DFT results

Within DFT (r2SCAN), the FeCo (110) surface (space group Pm$\bar{3}$m) (7.9 Å film) is found to have an electronic density of states near the Fermi level (within about 0.2 eV) of 0.445 states/eV per atom, a near-E$_F$ spin polarization of -38.82 %, a maximum local spin moment of 3.148 μ_B and an orbital moment of the most magnetic element of 0.055 μ_B.
Within PBEsol+SOC, a Co dopant on a Ga site in hexagonal GaInO$_3$ (1 in 8) is found to have a cell spin magnetic moment of 2.017 μ_B, a maximum local spin moment of 1.669 μ_B and a maximum absolute local orbital moment of 0.011 μ_B.
Within DFT (r2SCAN), an Au dopant on a Zn site in ordered Cd$_{0.5}$Zn$_{0.5}$SiAs$_2$ (space group I$\bar{4}$) (1 in 8) is found to have a length of lattice vector a of 5.776 angstrom, a c-axis lattice parameter of 10.92 angstrom, a mean dopant-site bond length (CN = 4) of 2.536 angstrom and an atomic volume change ΔΩ/Ω$_0$ of 0.303 %.
chalcopyrite CdGeAs$_2$ was studied in DFT-LDA (remark: doubtful: the k-points may have missed a band edge, or a crossing of bands), where its calculated largest spacing between adjacent energy levels near the Fermi level equals 0.254 eV and its calculated E$_{gap}$ (HOMO-LUMO) equals 0.254 eV. In the lab, it shows a band gap of 0.53 eV (chalcopyrite, 298 K).
Within r2SCAN+SOC, Sc$_2$PTe$_2$ (space group R$\bar{3}$m) is found to have an electronic density of states near the Fermi level (within about 0.2 eV) of 0.459 states/eV per atom.
Within hybrid DFT (HSE06), a (110) film of MnFe2PdNi2 (about 7 Å thick (on the ordered crystal's own axes), with Pt for the outermost Mn) is found to have a WF of 4.42 eV.
Within hybrid DFT (HSE06), the (001) surface of Au3Sn2Ge2 (space group C2/m) (18.7 Å film) is found to have an electronic density of states near the Fermi level (within about 0.2 eV) of 0.310 states/eV per atom.
The (110) surface of B2 ErZn (space group Pm-3m) (5.0 Å film) was studied in DFT (PBEsol), where its calculated VBM–CBM gap equals 0.00 eV.
The (001) surface of TaNb2Ge6 (space group C222) (20.2 Å film) was studied in BEEF-vdW, where its electronic density of states near the Fermi level (within about 0.2 eV) equals 0.560 states/eV per atom.
Within DFT (PBEsol), CsIBr (space group Cm) is found to have a calculated VBM–CBM gap of 1.76 eV.
Within hybrid DFT (HSE06), AlAuNb$_4$C$_2$ (space group P$\bar{6}$m2) is found to have a calculated VBM–CBM gap of 0.00 eV.
Within DFT (PBEsol), GaTa$_4$TeSe$_3$S$_4$ (space group R3m) is found to have a mean atomic volume of 21.4 Å³/atom.
Within PBEsol+DMFT, the Zn$_2$Ni$_6$N (111) surface (space group Fm$\bar{3}$m) (4.2 Å film) is found to have a largest long-lived d-shell local moment in the paramagnetic state of 0.248 μ_B, a maximum instantaneous local moment of a d shell of 1.032 μ_B and a quasiparticle mass enhancement factor m*/m$_b$ of 1.794.
A Si dopant on a P site in In$_3$P$_2$O$_8$ (space group I$\bar{4}$3d) (1 in 8) was studied in DFT (PBEsol), where its cell spin magnetic moment equals 0.999 μ_B and its maximum local spin moment equals 0.037 μ_B.
CuPt$_2$Hf (space group Pmmn) was studied in MACE-MPA-0 (machine-learned potential), where its lowest optical phonon frequency at Γ (imaginary shown as negative) equals 71.68 cm⁻¹.
Within DFT (PBEsol), LaIrGe2 (space group Cmcm) is found to have an electronic density of states near the Fermi level (within about 0.2 eV) of 0.529 states/eV per atom.
Within DFT (r2SCAN), a neutral Cd self-interstitial in ordered Cd$_{0.5}$Hg$_{0.5}$Se (space group I$\bar{4}$2d) (32-atom cell, from the pure elements) is found to have a formation energy E$_f$ of 0.99 eV.
Within DFT (PBEsol), Mn substituting for Si in hexagonal diamond Si (space group P63/mmc) (1 in 72) is found to have a cell spin magnetic moment of 3 μ_B and a maximum local spin moment of 2.899 μ_B.
PbGe$_3$Si$_4$C$_4$Sn$_4$ (space group C2) was studied in hybrid DFT (HSE06), where its calculated VBM–CBM gap equals 0.58 eV.
Within r2SCAN+SOC, a neutral C vacancy (next to 2 Hf and 4 Nb) in Hf4NbC2N3 (space group I4mm) (50-atom cell, from the pure elements) (remark: doubtful: it includes the strain energy of another functional's geometry) is found to have a formation energy E$_f$ of 0.95 eV.
An Ag dopant on a Ge site in MnK$_2$GeF$_6$ (space group R$\bar{3}$) (1 in 4) was studied in PBEsol+DMFT, where its largest long-lived d-shell local moment in the paramagnetic state equals 4.891 μ_B and its maximum instantaneous local moment of a d shell equals 4.902 μ_B.
the AuPd$_3$Mg$_4$ (11$\bar{2}$0) surface (space group R$\bar{3}$m) (11.2 Å film) was studied in DFT (r2SCAN), where its WF equals 4.11 eV.
The (010) surface of GaAlBAs3 (space group Cm) (7.5 Å film) was studied in HLE17, where its electron affinity χ equals 5.00 eV.
Within r2SCAN+rVV10, the Sn$_2$PtLa$_2$ (010) surface (space group C2/m) (9.3 Å film) (remark: doubtful: it includes the strain energy of another functional's geometry) is found to have a surface energy σ of 1.35 J/m².
CuWO4 (space group P21/c) was studied in DFT (r2SCAN) (remark: not the ground state), where its formation enthalpy equals -1.70 eV per atom. In experiments on CuWO4 (P-1), the formation enthalpy is -1105 kJ/mol, or -1.9088 eV/atom (298 K).
Within DFT (r2SCAN), NiLaSiN (space group P4/nmm) is found to have a formation enthalpy of -1.20 eV per atom.
the FeMgF$_4$ (001) surface (space group C2/c) (7.1 Å film) was studied in hybrid DFT (HSE06), where its maximum local spin moment equals 3.548 μ_B.
Within HSEsol, the NiHf$_2$Si$_2$ (010) surface (space group C2/m) (7.7 Å film) is found to have a WF of 4.32 eV.
Within DFT (r2SCAN), NiCo$_4$Si$_{10}$ (space group I4/mmm) is found to have an electronic density of states near the Fermi level (within about 0.4 eV) of 0.277 states/eV per atom.
Within BEEF-vdW, Ir$_3$Mo$_2$Si$_4$ (space group Imm2) (remark: doubtful: it includes the strain energy of another functional's geometry) is found to have a formation enthalpy of -0.32 eV per atom.
Within DFT (PBEsol), a Nb dopant on a Ti site in perovskite AlTi$_3$C (1 in 24) is found to have a substitution energy of 0.62 eV.
A neutral vacant Cd site (site 2 of 2) in Zn$_3$Cd$_2$MgSe$_6$ (space group P3m1) (36-atom cell, from the pure elements) was studied in MACE-MPA-0 (machine-learned potential), where its formation energy E$_f$ equals 2.50 eV.